Simulation summary

initially bare cubic TaN(100), after replacing 10.4 N per nm² by O, reaction N(surface) + H2O(g) + 1/2 H2(g) → O(surface) + NH3(g), 0.77 nm² slab cell by rev-vdW-DF2//r²SCAN+rVV10 (remark: not checked against measurements; a rebuilt layer, which a real surface needn't reach; the starting surface has a lower form) => mean reaction energy (from zero up to this coverage) -0.96 eV, mean reaction energy (from 7.8 per nm² up to this coverage) -1.34 eV